Calculated properties

We ran PBE+D3(BJ) on PtNbSe<sub>4</sub> (P2/m, #10) and found that its ΔE<sub>f</sub> is -0.44 eV per atom. When Mo<sub>3</sub>W<sub>2</sub>NbC<sub>6</sub> (P3m1, #156) (+4.5% strain along [11-20], no Poisson relaxation) is calculated with revTPSS, the computed band gap is 0.00 eV.